Q: What does r2SCAN meta-GGA give for a (100) slab of TiV5 [Cmmm, no. 65] (film 10.8 angstroms in thickness)?
A: The work function is 4.79 eV.

Task: estimate the r2SCAN meta-GGA result for a (11-20) slab of TaCrB4 [P6/mmm, no. 191] (film 9.2 angstroms in thickness) (remark: doubtful).
Answer: work function 5.08 eV

Task: estimate the r2SCAN+D3(BJ) result for a free-standing 2D crystal of Bi2PoSe2 [R3m, no. 160] (3-layer) (remark: doubtful).
Answer: work function 6.16 eV

Task: estimate the DFT (PBEsol) result for a (100) slab of YbAg2Si2 [I4/mmm, no. 139] (film 8.3 angstroms in thickness).
Answer: work function 4.12 eV